Computed values

crystal	case	method	remark	segregation energy from a substitutional site in bulk Mo (negative if bound) (most stable site) [eV]
bcc Mo symmetric tilt Σ9 (221)/[1$\bar{1}$0] GB with Ti solute	solute coverage of one atom per 0.89 nm²	r2SCAN meta-GGA	this method missed its lab check	-0.29